Simulation summary

## Sc2S3 [Fddd], (010) surface, 7.7 Å film
LDA results
ionisation energy: 5.7 eV

## CaAs(10-10) slab [P-62m, #189], t_film = 4.5 Å
LDA results
ionisation energy: 2.6 eV